{"formula": "Sn₆Ge₂TeSe₇", "sg": "I4/mmm", "xc": "SG4", "volume [Å³ per atom]": 25.3}
{"formula": "RhPtGe", "sg": "F4̄3m", "xc": "r2SCAN", "volume [Å³ per atom]": 15.9}
{"formula": "ScPb₂BiO₆", "sg": "P2₁/c", "xc": "PBEsol", "volume [Å³ per atom]": 13.9}
{"formula": "Nb3Cu2", "sg": "I4/mmm", "xc": "r2SCAN", "volume [Å³ per atom]": 15.6}
{"formula": "ZrTiSn", "sg": "P6̄2m", "xc": "r2SCAN+SOC", "volume [Å³ per atom]": 20.9}
{"formula": "Sr3LiPd3", "sg": "Cmcm", "xc": "HSE06", "volume [Å³ per atom]": 25.8}
{"formula": "BiSbOS₂", "sg": "Cm", "xc": "WC", "volume [Å³ per atom]": 21.6}
{"formula": "Hf₃Pd₂Al₃", "sg": "P6̄2m", "xc": "HSE06", "volume [Å³ per atom]": 18.4}